When an unsupported (101) nanosheet comprising 8 cationic layers of orthorhombic Pca21-Hf₀.₅Zr₀.₅O₂ (both faces modified, each with 1 × (2 Cl replacing one O) per 37 Å² cell, Hf and Zr occupying alternate planes, polar along c) is calculated with r2SCAN+rVV10 (remark: not checked against measurements; it may have no barrier to the lower form; only metastable), the relaxation of the metal-layer spacing d_7,8 compared with the bulk crystal (first layer on the positive side of the polarization) is -8.1 %.
When an unsupported (011) nanosheet comprising 8 cationic layers of orthorhombic Pca21-HfO₂ (polar axis along c, each face with 1 × (2 N substituted for 3 O) per 37 Å² surface cell) is calculated with r2SCAN+rVV10 (remark: not checked against measurements), the relaxation of the metal-layer spacing d_7,8 compared with the bulk crystal (first layer on the positive side of the polarization) is -8.5 %.